DFT results

TASK predicts that a Ga vacancy near the interface of Al2O3 on As-terminated In0.5Ga0.5As(001) (8.3 Å into the In0.5Ga0.5As from interface 1, the upper As-terminated (001) face of In0.5Ga0.5As against Al2O3, at a site bonded to 4 As) (remark: one site in one model; shallow levels aren't counted; the defect moves or rebonds away from this site) has an equilibrium trap charge state with the Fermi level at Ev of In₀.₅Ga₀.₅As of 1 e and a stable defect charge state at EF = EC of In₀.₅Ga₀.₅As of -3 e.